bare wurtzite ZnO(10-10) surface, surface Zn atom (bonded to 3 O, and to N of the adsorbate; 0.1 Å above the adsorbate-free surface's top heavy atom; one of 2 alike) beside the adsorbed product of the step SiH(NMe2)3 → SiH(NMe2)2* + NMe2*, coverage 0.75 per nm² by r2SCAN on r2SCAN+rVV10 geometries (remark: the product may have lower forms) → net Bader charge of the zinc atom in the ground state 1.24 e, Zn Bader charge (core-hole state, incl. hole charge) 1.77 e, range (max − min) of Zn 2p3/2 shifts over like atoms in the initial-state approximation 0.10 eV